DFT results

| Crystal | Symmetry | Theory | Result |
|---|---|---|---|
| Tl2PbHfTe4 | C2/c | r2SCAN+rVV10 | abs(C_Q) for Hf 164 MHz; highest NQR transition frequency for Hf 33.0 MHz |
| C8H4Cu3N7 | C2/c | r2SCAN+rVV10 | G-modulus 20.6 GPa; Young's modulus of elasticity 54.8 GPa; Poisson's ratio (μ) 0.33; density 2.71 g/cm³; bulk modulus under hydrostatic loading 38.5 GPa; Ranganathan–Ostoja-Starzewski anisotropy index 5.1 |